{"compound": "rhombohedral SbAlF6", "space_group": "R-3, no. 148", "method": "PET-OMat-S (machine-learned potential)", "volume [A^3/atom]": 15.0}
{"compound": "hexagonal Hf6AlGaP", "space_group": "P-6, no. 174", "method": "r²SCAN+D3(BJ)", "volume [A^3/atom]": 19.0}
{"compound": "O1-NiO2", "space_group": "P-3m1", "system": "+1.5% uniaxial strain along [0001]", "method": "optB86b-vdW", "remark": "doubtful: it relaxed to a cell whose proportions differ from the given one's by over 8%", "m_h* (harmonic average over directions) [mₑ]": 3.418, "E(ε) − E(0) [meV/atom]": 0.019, "longitudinal stress in uniaxial tension (+) or compression (−) [GPa]": 0.541}
{"compound": "tetragonal In2Au4SbAs", "space_group": "I4/mmm, no. 139", "method": "PET-OMat-S (machine-learned potential)", "remark": "without LO-TO splitting", "highest Γ-point phonon frequency [cm-1]": 139}
{"compound": "cubic NaSrHfNbO6", "space_group": "F-43m, no. 216", "method": "MACE-MPA-0 (machine-learned potential)", "volume [A^3/atom]": 13.6}
{"compound": "Cs2MnBr4", "space_group": "I4/mmm", "method": "PBEsol+SOC", "remark": "not the ground state", "theoretical electronic band gap [eV]": 1.21}
{"compound": "monoclinic C3BrN", "space_group": "P21/m, no. 11", "method": "r²SCAN+D3(BJ)", "theoretical E_g^dir [eV]": 3.818}
{"compound": "monoclinic PbSn5Te6", "space_group": "C2/m, no. 12", "method": "HSE06", "theoretical E_g^dir [eV]": 0.415}
{"compound": "rhombohedral ZrTi3Te8", "space_group": "R-3m, no. 166", "method": "LDA", "remark": "doubtful: it includes the strain energy of another functional's geometry", "formation energy from the elements [eV per atom]": -0.71}
{"compound": "monoclinic Bi3Te2S2", "space_group": "C2/m, no. 12", "method": "PBEsol", "volume [A^3/atom]": 32.4}
{"compound": "monoclinic InSbF6", "space_group": "C2/m, no. 12", "system": "uniaxial [100] strain of +3%, laterally clamped", "method": "LDA", "effective mass of electrons [mₑ]": 0.47}
{"compound": "Ta7W5", "space_group": "Cmmm", "method": "EAM (force field)", "lowest zone-centre optic mode frequency (negative when imaginary) [cm-1]": 80.11}
{"compound": "TiNbMo2S8", "space_group": "P-6m2", "method": "rev-vdW-DF2", "electronic density of states near the Fermi level (within about 0.4 eV) [states/eV per atom]": 0.332}
{"compound": "monoclinic InSeS", "space_group": "P21/c, no. 14", "method": "HSE06", "theoretical electronic band gap [eV]": 2.21}
{"compound": "cubic IrSi2", "space_group": "Fm-3m, no. 225", "system": "in the CoSi2 lattice", "method": "PBEsol", "theoretical electronic band gap [eV]": 0.00}
{"compound": "tetragonal KScTi2O6", "space_group": "P4/mmm, no. 123", "system": "under 6 GPa pressure", "method": "AM05", "theoretical electronic band gap [eV]": 1.39}